SiBr2* dissociation to SiBr* and Br* on C54-phase TiSi2(131) with mixed Si/Ti termination (indexed with a < b < c) by harmonic transition-state theory on optB88-vdW//rev-vdW-DF2 (remark: the same calculation in rev-vdW-DF2 missed its lab check on barriers; a lower minimum than the products' lies just after the saddle; no saddle, as the path falls straight to the products; a reactant or product has no intact minimum) → base-10 logarithm of the per-site reverse rate constant in s⁻¹ at 300 °C and unit coverages 13.0
the reaction RhH(PF3)4* → RhH(PF3)3* + PF3* on Rh(111) by harmonic transition-state theory on rev-vdW-DF2 (remark: this method missed its lab check on barriers; no saddle was found on the path) → base-10 logarithm of the per-site reverse rate constant in s⁻¹ at 300 °C and unit coverages -10.0, log10 of the reactive sticking probability at 300 °C 0.0
surface reaction Al(CH3)Br2_ads → Al(CH3)Br_ads + Br_ads on single-crystal Mo(321) by harmonic transition-state theory on r2SCAN+rVV10//rev-vdW-DF2 (remark: the same calculation in rev-vdW-DF2 missed its lab check on barriers; no saddle, as the path falls straight to the products; a reactant or product has no intact minimum; further bonds break past the saddle) → base-10 logarithm of the per-site reverse rate constant in s⁻¹ at 300 °C and unit coverages 5.7
the reaction cyclo[CCCHCHCH]* → CHCHCHCC* on Si-terminated NbSi2(10-12) by harmonic transition-state theory on RPBE//rev-vdW-DF2 → log10(k_rev/s⁻¹) at 300 °C 0.8
the reaction HCl* → Cl* + H* on Si-terminated tetragonal MoSi2(112) precovered with 9.7 F per nm², 1.24 nm² cell by harmonic transition-state theory on RPBE//rev-vdW-DF2 (remark: the surface itself rearranges; the layer rearranges into a higher form than its reference, and a lower one may exist; may include a further rebuilding of the surface) → base-10 logarithm of the per-site reverse rate constant in s⁻¹ at 300 °C and unit coverages 3.3
surface reaction Al(CH3)I2_ads → Al(CH3)I_ads + I_ads on single-crystal Cu(111) by harmonic transition-state theory on rev-vdW-DF2 (remark: this method missed its lab check on barriers; a bond is so stretched that an adsorbate may be little more than its pieces) → base-10 logarithm of the per-site reverse rate constant in s⁻¹ at 300 °C and unit coverages 11.9
hfac ligand loss on Ir(111) (AlH(hfac)* → AlH* + hfac*), hfac: hexafluoroacetylacetonate by harmonic transition-state theory on rev-vdW-DF2 (remark: this method missed its lab check on barriers) → base-10 logarithm of the per-site reverse rate constant in s⁻¹ at 300 °C and unit coverages 10.8
Mo(NH2)(OH)* → Mo(H2O)(NH)* on the Mo/N-terminated β-Mo2N(001) surface by harmonic transition-state theory on rev-vdW-DF2 (remark: this method missed its lab check on barriers) → log10(k_rev/s⁻¹) at 300 °C 8.5
the reaction SiH3OC(CH3)(CHC(CH3)(O))* → SiH2OC(CH3)(CHC(CH3)(O))* + H* on Co/Si-terminated CoSi2(110) by harmonic transition-state theory on optB88-vdW//rev-vdW-DF2 (remark: the same calculation in rev-vdW-DF2 missed its lab check on barriers; it probably has a faster way to split) → base-10 logarithm of the per-site reverse rate constant in s⁻¹ at 300 °C and unit coverages 4.5, log10 of the reactive sticking probability at 300 °C 0.0
the reaction SiFN(CH3)2* → N(CH3)2* + SiF* on Si-terminated MnP-type RhSi(011) (axes b < a < c) by harmonic transition-state theory on RPBE//rev-vdW-DF2 (remark: a lower minimum than the products' lies just after the saddle) → base-10 logarithm of the per-site reverse rate constant in s⁻¹ at 300 °C and unit coverages 10.1
dissociation of adsorbed CH3CH(O)CHN(CH2)CH2 into CH3CHCHN(CH2)CH2* and O* on Si-terminated NiSi2(111) by harmonic transition-state theory on RPBE//rev-vdW-DF2 (remark: a lower minimum than the products' lies just after the saddle) → base-10 logarithm of the per-site reverse rate constant in s⁻¹ at 300 °C and unit coverages 2.2
splitting of surface-bound AlH2(acac) into AlH2 and acac adsorbates on the Al3Sc(111) surface terminated by aluminum and scandium, acac: acetylacetonate by harmonic transition-state theory on RPBE//rev-vdW-DF2 → base-10 logarithm of the per-site reverse rate constant in s⁻¹ at 300 °C and unit coverages 5.2, log10 of the reactive sticking probability at 300 °C -9.7
surface reaction SiHBr3_ads → SiBr3_ads + H_ads on single-crystal W(110) by harmonic transition-state theory on RPBE//rev-vdW-DF2 (remark: it probably has a faster way to split; the saddle is mainly another motion than the bond's breaking) → base-10 logarithm of the per-site reverse rate constant in s⁻¹ at 300 °C and unit coverages -7.0, log10 of the reactive sticking probability at 300 °C -7.5
surface reaction RuHCl(CO)3_ads → RuCl(CO)3_ads + H_ads on single-crystal Ru(0001) by harmonic transition-state theory on rev-vdW-DF2 (remark: this method missed its lab check on barriers) → base-10 logarithm of the per-site reverse rate constant in s⁻¹ at 300 °C and unit coverages 6.5
reaction Cu(Cp)* → Cu* + (Cp)* on Al-terminated θ-CuAl2(001) by harmonic transition-state theory on r2SCAN+rVV10//rev-vdW-DF2 (remark: the same calculation in rev-vdW-DF2 missed its lab check on barriers; the surface itself rearranges; the saddle has no imaginary mode on a rigid slab) → base-10 logarithm of the per-site reverse rate constant in s⁻¹ at 300 °C and unit coverages 9.7
reaction SiOCH(CH2N(CH3)2)(CH3)* → dmap* + Si* on Ni-terminated δ-Ni2Si(100) (axes b < a < c), dmap: 1-dimethylamino-2-propoxide by harmonic transition-state theory on rev-vdW-DF2 (remark: this method missed its lab check on barriers; the surface itself rearranges; the saddle has no imaginary mode on a rigid slab) → base-10 logarithm of the per-site reverse rate constant in s⁻¹ at 300 °C and unit coverages 6.2
breakdown of Al(CH2CHCH2)(C2H5) already adsorbed on Al/Rh-terminated RhAl(110) into Al(CH2CHCH2)* and C2H5* by harmonic transition-state theory on rev-vdW-DF2 (remark: this method missed its lab check on barriers; the path may not begin at the reactant's pose) → base-10 logarithm of the per-site reverse rate constant in s⁻¹ at 300 °C and unit coverages 8.9
surface reaction SiH2OCH(CH2N(CH3)2)(CH3)(ads) → SiHOCH(CH2N(CH3)2)(CH3)(ads) + H(ads) on NiSi(111) (Ni/Si termination) by harmonic transition-state theory on rev-vdW-DF2 (remark: this method missed its lab check on barriers; the surface itself rearranges; the barrier may be too low, as DFT didn't follow the whole path) → base-10 logarithm of the per-site reverse rate constant in s⁻¹ at 300 °C and unit coverages 7.1
the reaction SiF3N(CH3)2* → N(CH3)2* + SiF3* on Si-terminated PtSi(011) (axes b < a < c) by harmonic transition-state theory on RPBE//rev-vdW-DF2 → base-10 logarithm of the per-site reverse rate constant in s⁻¹ at 300 °C and unit coverages -4.1, log10 of the reactive sticking probability at 300 °C -13.1
reaction Al(CH3)3* → Al(CH3)2* + CH3* on Al/Ni-terminated NiAl(110) precovered with 8.5 CO per nm², simulation cell of 0.94 nm² in the surface plane by harmonic transition-state theory on r2SCAN+rVV10//rev-vdW-DF2 (remark: the same calculation in rev-vdW-DF2 missed its lab check on clean surfaces' barriers; the barrier may be far too high, as the top wasn't joined to the reactant; no saddle, as the path falls straight to the products) → base-10 logarithm of the per-site reverse rate constant in s⁻¹ at 300 °C and unit coverages 8.7
the reaction CH3N(C)CH2CHNC* → CH3N(C)CH2CH* + CN* on Al/Co-terminated CoAl(110) by harmonic transition-state theory on r2SCAN+rVV10//rev-vdW-DF2 (remark: the same calculation in rev-vdW-DF2 missed its lab check on barriers; the energy of spin polarization is rev-vdW-DF2's; the program warned about an electronic state; the slab's lower magnetic state isn't used) → base-10 logarithm of the per-site reverse rate constant in s⁻¹ at 300 °C and unit coverages 0.4
the reaction AlH(N(CH3)2)* → Al(N(CH3)2)* + H* on Al/Ir-terminated IrAl(110) by harmonic transition-state theory on RPBE//rev-vdW-DF2 → base-10 logarithm of the per-site reverse rate constant in s⁻¹ at 300 °C and unit coverages 11.0
SiH3SiHSiH3 dissociation into SiH3SiH and SiH3 on the Si-terminated (011) surface of IrSi (lattice axes b < a < c) by harmonic transition-state theory on rev-vdW-DF2 (remark: this method missed its lab check on barriers) → base-10 logarithm of the per-site reverse rate constant in s⁻¹ at 300 °C and unit coverages 1.5
the reaction TiCpCl3* + AlH(CH3)2* → TiCpCl2* + AlH(CH3)2Cl* on Al-terminated γ-TiAl(110) by harmonic transition-state theory on RPBE//rev-vdW-DF2 (remark: a bond is so stretched that an adsorbate may be little more than its pieces; may include the slab's own magnetism; DFT didn't follow the whole path) → base-10 logarithm of the per-site reverse rate constant in s⁻¹ at 300 °C and unit coverages 3.6
Mo(PF3)5* → Mo(PF3)4* + PF3* on Si-terminated Mo3Si(110) by harmonic transition-state theory on optB88-vdW//rev-vdW-DF2 (remark: the same calculation in rev-vdW-DF2 missed its lab check on barriers) → base-10 logarithm of the per-site reverse rate constant in s⁻¹ at 300 °C and unit coverages -2.4
fragmentation of Ta(CH3C(CH2)CH3)Cl4 into TaCl4 and CH3C(CH2)CH3 (all adsorbed) on the aluminum-terminated (110) facet of Al3Ta by harmonic transition-state theory on RPBE//rev-vdW-DF2 (remark: the program warned about an electronic state) → base-10 logarithm of the per-site reverse rate constant in s⁻¹ at 300 °C and unit coverages -0.1
the reaction Ti(CH3)* → Ti(CH2)* + H* on Al-terminated Al3Ti(110) by harmonic transition-state theory on optB88-vdW//rev-vdW-DF2 (remark: the same calculation in rev-vdW-DF2 missed its lab check on barriers; the program warned about an electronic state; the barrier may be too low, as DFT didn't follow the whole path) → base-10 logarithm of the per-site reverse rate constant in s⁻¹ at 300 °C and unit coverages 7.8
the reaction SiCl3N(C(CH3)(NCH3))(CH3)* → Me-amd* + SiCl3* on Co/Si-terminated CoSi(100), Me-amd: N,N'-dimethylacetamidinate by harmonic transition-state theory on rev-vdW-DF2 (remark: this method missed its lab check on barriers; DFT didn't follow the whole path) → base-10 logarithm of the per-site reverse rate constant in s⁻¹ at 300 °C and unit coverages -4.5, log10 of the reactive sticking probability at 300 °C 0.0